DFT results

PBEsol on HSE06 geometries gives Nb on Zr's site next to a vacancy of O in monoclinic ZrO2 [P21/c] (charge -1, spin 1, on the O site with 4 Zr at a mean 2.21 Å, about C1 symmetry, nucleus: Zr with 6 O at 2.01 to 2.32 Å, 3.3 Å from the atom with the most spin) (remark: hardly checked against measurements for such a metal; the isotropic part is numerically unsure by about 3 MHz; the isotropic part lacks core polarization) an isotropic hyperfine parameter a for zirconium-91 of 5.77 MHz.